Calculated properties

nitrogen vacancy near the Al2O3/GaN(0001) interface, 1.5 Å into GaN from interface 1, Ga-polarity (0001) face of GaN touching Al2O3, 4 bonds to Ga by HISS (remark: one site in one model; a metastable level in HSE06; the defect moves or rebonds away from this site; includes a wider rearrangement of the stack; the same calculation in HSE06 missed its lab check) → +2/+1 CTL relative to the GaN VBM 1.23 eV
V_O near the SiO2/GaN interface on the polar faces of GaN, 0.7 Å inside the a-SiO2 layer, measured from interface 1 with the Ga-face (0001) of GaN by TASK (remark: one site in one model; a metastable level in HSE06; the same calculation in HSE06 missed its lab check) → +2/+1 CTL relative to the GaN VBM 1.56 eV, +1/0 CTL relative to the GaN VBM 1.03 eV
Si dangling bond (backed by three N) with P in place of the Si near the interface of Si3N4 on the polar faces of GaN, 1.0 Å inside the a-Si3N4 layer, measured from interface 2 with the N-face (000-1) of GaN by r²SCAN (remark: one site in one model; one charge is only metastable; the same calculation in HSE06 missed its lab check) → -1/-2 CTL relative to the GaN VBM 3.41 eV
interstitial H near the pseudomorphic Al0.25Ga0.75N/GaN(0001) interface, 5.2 Å into the Al0.25Ga0.75N from interface 2, the N face, (000-1), of GaN against Al0.25Ga0.75N, bonded to 1 Ga + 1 N at charge +1, bonded to 3 Ga at charge -1 by HSE (remark: one site in one model; this method missed its lab check) → +1/-1 CTL relative to the GaN VBM 2.74 eV, CTL (+1/-1) depth below the GaN CBM 0.47 eV, +1/-1 CTL relative to the Al0.25Ga0.75N VBM 3.00 eV, CTL (+1/-1) depth below the Al0.25Ga0.75N CBM 0.71 eV